Within HSE06, MnPt4 (space group I4/m) (remark: not the ground state) is found to have a calculated electronic band gap of 0.00 eV. Within vdW-DF-cx, trigonal HfMo₂Si₂C₅ (space group P3m1) is found to have a calculated electronic band gap of 0.00 eV.